At the DFT (LDA) level, V2Cu5Ni in P-4m2 (remark: doubtful: it includes the strain energy of another functional's geometry) shows an alloy formation enthalpy from the I4/mmm parent compounds VNi3 and VCu3 of 18.15 meV atom⁻¹.